Calculated properties

[GGA-PBEsol] rhombohedral Lu₂ScAlO₆ [R3]: ρ = 7.494 g/cc, nearest-neighbor distance averaged over all atoms = 1.986 angstrom, a-axis length = 5.462 angstrom, unit-cell edge length c = 26.65 angstrom